SevenNet-l3i5 (machine-learned potential) predicts that pyrochlore Lu2Zr2O7 (space group Fd-3m) has an E_form of -3.40 eV/atom. GAM predicts that ordered YSi0.25Ge0.75 (space group Cm) has an E_form of -0.62 eV/atom. LAK gives ordered Hf0.5Zr0.5GeAs (space group P4mm) an E_form of -0.61 eV/atom. OFR2 gives ReIr3 (space group P63/mmc) (remark: doubtful: it includes the strain energy of another functional's geometry) an E_form of -0.13 eV/atom. HSE06 gives CuPt2Si (copper platinum silicide) (space group C2/m) (remark: doubtful: it includes the strain energy of another functional's geometry) an E_form of -0.54 eV/atom. rVV10 predicts that OsOCl2 (space group Immm) has an E_form of -0.88 eV/atom. SCAN+rVV10 predicts that SnGe2Pb5 (space group R3m) (remark: doubtful: it includes the strain energy of another functional's geometry) has an E_form of 0.15 eV/atom. PET-OMat-S+D3(BJ) (machine-learned potential) gives BaAg2Te2 (barium silver telluride) (space group I4/mmm) an E_form of -0.73 eV/atom.